Mn3Pd5CuPb (C2/m), (001) surface by r²SCAN → adsorption energy of the undissociated H2S molecule with the r²SCAN meta-GGA -0.17 eV
Pd3AsS5 (P212121), (001) surface by r²SCAN → adsorption energy of the undissociated H2S molecule with the r²SCAN meta-GGA -0.18 eV